{"formula": "K2TlScBr6", "sg": "Fm-3m", "case": "at 8 GPa", "xc": "CHGNet 0.3.0 (machine-learned potential)", "mean atomic volume [Å3/atom]": 29.7}
{"formula": "In6TeSe3S2", "case": "2D slab", "xc": "DFT-PBE", "remark": "doubtful", "electron affinity χ [eV]": 4.64}
{"formula": "Sn3PtSe8", "sg": "P-3m1", "case": "(0001) in-plane biaxial strain of +0.8%", "xc": "r2SCAN+rVV10", "mean atomic volume [Å3/atom]": 25.2}
{"formula": "RbFeTiO4", "sg": "Imm2", "xc": "PBE+U", "cell parameter a [Å]": 5.919, "b [Å]": 9.021, "unit-cell parameter c [Å]": 10.39}
{"formula": "Al2PAs", "sg": "Cm", "xc": "DFT-PBE", "remark": "doubtful", "electron band mass [m_e]": 0.33}
{"formula": "InGaSSe", "case": "2D slab", "xc": "HSEsol", "remark": "doubtful", "valence band maximum below the vacuum level [eV]": 6.48}
{"formula": "ZrMoTi2Si4", "sg": "Pmm2", "xc": "DFT-r2SCAN", "heat of formation [eV/atom]": -0.42}
{"formula": "ZrTaWC3", "sg": "P3m1", "xc": "DFT-PBEsol", "mean atomic volume [Å3/atom]": 11.2}
{"formula": "CoCu2Al", "sg": "R-3m", "xc": "r2SCAN+rVV10", "electronic DOS in a window of about ±0.2 eV centered on the Fermi energy [states/eV per atom]": 0.475, "mean magnitude of the group velocity on the Fermi surface [10⁵ m/s]": 4.698, "spin polarisation of the electronic states near the Fermi level [%]": -36.26, "maximum local spin moment [μ_B]": 1.978}
{"formula": "InGa3S4", "sg": "P3m1", "xc": "PBE+D3(BJ)", "mh* (harmonic average over directions) [m_e]": 0.353, "modulus of rigidity (Hill average) [GPa]": 20.24, "polycrystalline Young's modulus (Hill) [GPa]": 50.54, "c11 [GPa]": 99.45, "c12 [GPa]": 29.25}
{"formula": "Zn3S2Se", "sg": "I-4m2", "xc": "Stillinger-Weber (force field)", "remark": "without LO-TO splitting", "top zone-centre optical mode [cm^-1]": 456}
{"formula": "ZnIn2SiO6", "sg": "R-3", "case": "(0001) in-plane biaxial strain of +3%", "xc": "DFT-PBE", "energy relative to the unstrained structure [meV/atom]": 21.93, "average in-plane stress (tensile positive) [GPa]": 10.63}
{"formula": "Ga4As3", "sg": "R-3m", "xc": "DFT-PBEsol", "heat of formation [eV/atom]": -0.06}
{"formula": "TiHf", "sg": "Pmm2", "xc": "optB88-vdW", "electronic DOS in a window of about ±0.2 eV centered on the Fermi energy [states/eV per atom]": 0.893}
{"formula": "NbWN2Cl2", "sg": "Cm", "case": "+2.4% equibiaxial strain in (100), other strain components zero", "xc": "PBE+D3(BJ)", "electronic DOS in a window of about ±0.2 eV centered on the Fermi energy [states/eV per atom]": 0.288, "energy relative to the unstrained structure [meV/atom]": 19.07, "average in-plane stress (tensile positive) [GPa]": 8.258}
{"formula": "HfZrWC", "sg": "P-6m2", "case": "under uniaxial strain of -3% in the [0001] direction, other dimensions fixed", "xc": "RPBE", "calculated VBM–CBM gap [eV]": 0.00}